DFT results

Calculations on a surface Al atom (bonded to 4 O, and to F of the adsorbate; 3.0 Å below the adsorbate-free surface's top heavy atom) beside reacted HF (split into F (on Al) and H (on O)) on amorphous Al2O3 with 7.2 F per nm² (coverage 0.90 per nm²) with HSE06 ΔSCF on r²SCAN+rVV10 geometries (remark: its lab check passed, but had no case like this; one small patch, and a learned potential made the glass; the surface is metastable, as it has a lower form; other products may be lower) yield an aluminum 2p3/2 core-electron binding energy shift (ΔCEBE) from the same level in the substrate of 0.69 eV.